DFT results

When an O atom (bonded to 1 In, 1 Ga and 2 Zn; to 1 In and 3 Zn without the defect; 2.73 Å from the defect) at interstitial H (charge -1; as H on metal; nearest metals Zn at 1.6 Å, Zn at 1.8 Å, Ga at 3.0 Å, Zn at 3.4 Å and Zn at 3.4 Å) in amorphous InGaZnO4 (cooled at 3 K/ps) is calculated with DFT (r2SCAN) (remark: such values missed their lab check; a learned potential made the glass; usually not the lowest form at this charge; includes a lasting rearrangement of the glass; the sign means little, as η is near 1), the quadrupole coupling C_Q of ¹⁷O is -2.29 MHz and the field-gradient asymmetry η is 0.98.